Computed values

Calculations on a surface Ru atom (bonded to 9 Ru, and to O of the adsorbate; 0.1 Å above the adsorbate-free surface's top heavy atom; one of 3 alike) beside reacted N2O (split into N2 (on Ru) and O (on Ru)) on adsorbate-free Ru(0001) (surface coverage 0.99 nm⁻²) with r2SCAN+rVV10 (remark: other products may be lower) yield a smallest bond length d(Ru–Ru) of 2.58 Å, a Ru-Ru bond length (max) of 2.87 Å and a Ru(surface)-O(adsorbate) bond distance of 1.99 Å.